DFT results

BAs (F-43m) with Sn on 6.25% of the B sites (2.3×10²¹ cm⁻³), periodic array of neutral dopants, at the undoped r2SCAN lattice, no spin-orbit coupling by r²SCAN (remark: the same calculation in HSE06 missed its lab check; the Fermi level is uncertain) -> EF − E_VBM 1.584 eV
cubic Sc2O3 [Ia-3, No. 206], Ru_Sc, substitutional site 8a, coordination number 6 with O ligands, mean bond length at the site 2.12 Å by r²SCAN with HSE06 band edges (remark: a charge may not be stable; the carriers may be the host's own; a further charge may be stable) -> highest thermodynamically stable charge state 4 e
PF3-precovered (1.9 nm⁻²), Al-terminated RuAl(100) with adsorbed Al(C2H5)3, in-plane cell area 1.07 nm² by rev-vdW-DF2 (remark: an adsorbed state may be short-lived) -> minimum Al-Al bond length between adsorbate and surface 2.61 Å, minimum bond length from adsorbed-species aluminum to surface ruthenium 2.64 Å, minimum bond length from adsorbed-species carbon to surface aluminum 2.17 Å, max. Al-C bond length (adsorbate) 2.29 Å, maximum C-C bond length within the adsorbate 1.54 Å
amorphous In-Zn oxide (In:Zn = 1:5), O atom (neighbours Zn at 1.90 Å (which has 3 O), Zn at 1.94 Å (4 O), Zn at 1.98 Å (4 O), Zn at 2.03 Å (4 O); 3.02 Å from the defect) at an O vacancy (charge 0; the missing O was bonded to 1 In and 3 Zn; nearest metals In at 2.1 Å, Zn at 2.2 Å, Zn at 2.5 Å, Zn at 2.7 Å and Zn at 3.1 Å), 1 eV broadening, energy scale calibrated to ZnO's measured peak by r²SCAN with half a core hole (remark: such values missed their lab check; a learned potential made the glass; it may ionize in a larger cell) -> oxygen K-edge XAS onset (0.25 Mb cross-section threshold) 531.64 eV, normalized first moment of the O K-edge XAS spectrum over 528–548 eV 538.92 eV, oxygen K-shell absorption peak energy Ep (only peak) 537.7 eV